DFT results

[DFT-PBE] KAg2AsO4 in I-42m, tetragonal, +3% uniaxial strain along [110]: energy relative to the unstrained cell = 1.472 meV/atom, uniaxial stress, positive in tension = 0.964 GPa